Computed values

At the r2SCAN+SOC level, neutral P on the S site (next to 2 Cu and 2 Pt) in PtCuPS2 (Cmc2_1, orthorhombic) (vs. pure elements, 30 atoms/cell) (remark: doubtful: it includes the strain energy of another functional's geometry) shows an E_form of 1.0 eV.
At the PET-OMat-S (machine-learned potential) level, a neutral Zr vacancy in HfZrV4 (F-43m, cubic) (vs. pure elements, 24 atoms/cell) shows an E_form of 3.3 eV.
According to HSE06, a neutral P interstitial in Y6As2PTe3 (P-1) (36-atom cell, from the pure elements) (remark: doubtful: it includes the strain energy of another functional's geometry) has an E_form of 1.5 eV.
At the HSE06 level, neutral Sn on the Se site (next to 2 Hf and 1 Sn) in a sheet of HfSn2S3Se3 (vs. pure elements, 27 atoms/cell) (remark: doubtful: it includes the strain energy of another functional's geometry) shows an E_form of 2.3 eV.